{"compound": "monoclinic zirconium(IV) oxide", "space_group": "P2₁/c", "system": "nitrogen-lanthanum pair (N_O–La_Zr), charge -1, spin 1/2, on the O site with 4 Zr at a mean 2.21 Å, about C1 symmetry, nucleus: Zr with 6 O at 2.05 to 2.36 Å and 1 N at 2.19 Å, 2.19 Å from the atom with the most spin", "method": "HSE06 hybrid DFT", "remark": "this charge is never the stable one; the isotropic part is numerically unsure by about 3 MHz; the isotropic part lacks core polarization", "smallest-magnitude principal value of the ⁹¹Zr hyperfine tensor [MHz]": 8.62, "⁹¹Zr principal hyperfine coupling constant of intermediate magnitude [MHz]": 11.1, "zirconium-91 principal hyperfine coupling (largest in magnitude) [MHz]": 12.7}